Calculated properties

| crystal | space group | case | theory | surface energy [J/m^2] |
|---|---|---|---|---|
| NiSn6Bi | C2/m | (110) surface, 10.3 Å film | SevenNet-l3i5 (machine-learned potential) | 0.37 |